Calculated properties

Calculations on In substituting for Al in NiAs-type AlP (P63/mmc) (1 in 18) with revTPSS yield a density of states within about 0.4 eV of the Fermi level of 0.190 states/eV per atom.

With LDA, we obtain for Mg2Y4MnCrB2 (I4/mmm) a density of states within about 0.4 eV of the Fermi level of 0.871 states/eV per atom, a spin polarisation near the Fermi level of -28.27 % and a largest spin moment on one atom of 2.575 μB.

With TM, we obtain for Sc incorporated on the Ir sublattice in CsCl-type IrAl (12.5% Sc) a density of states within about 0.4 eV of the Fermi level of 0.438 states/eV per atom.

Calculations on MoPt5Cu4 (P4/mmm) with v2-sregTM yield a density of states within about 0.4 eV of the Fermi level of 0.822 states/eV per atom.

Calculations on a neutral Y monovacancy in Y3MnAl3Ge2 (P-62m) (27-atom cell) with r²SCAN (remark: not the ground state) yield a density of states within about 0.4 eV of the Fermi level of 0.408 states/eV per atom, a spin polarisation near the Fermi level of -26.39 % and a largest spin moment on one atom of 3.409 μB.

With r²SCAN, we obtain for a neutral Y-on-Tl antisite in AuCu3-type YTl3 (Pm-3m) (32-atom cell) a density of states within about 0.4 eV of the Fermi level of 0.489 states/eV per atom.

Calculations on a neutral Nb monovacancy in Nb4InTe4Se4 (F-43m) (52-atom cell) with MS1 (remark: doubtful: the cells may differ in a second way, such as a distortion that only some of them made, so their differences needn't come from the stated change) yield a density of states within about 0.4 eV of the Fermi level of 0.489 states/eV per atom.

With r²SCAN+SOC, we obtain for CaIrGa4 (Pmma) a density of states within about 0.4 eV of the Fermi level of 0.246 states/eV per atom.